Simulation summary

r²SCAN+U predicts that Mo₂FeNiCa₄O₁₂ (P1̄) has a mass density of 4.74 g cm⁻³ and an energy above the convex hull of competing phases of 23 meV/atom.
r²SCAN predicts that LiCa3SiS3 (I-43m) has a mass density of 2.36 g cm⁻³, an energy above the convex hull of competing phases of 81 meV/atom and a cohesive energy of 4.49 eV/atom.
HSE06, as a correction to r²SCAN+rVV10 predicts that the (110) surface of Tl3In(SO4)4F4 (P-1) has an ionization potential from the HSE06 hybrid functional of 9.70 eV and a HSE06 electron affinity of the most stable surface of 5.80 eV.
r²SCAN+rVV10 gives BiLaO (P4/nmm) a volume per atom of 24 Å3/atom.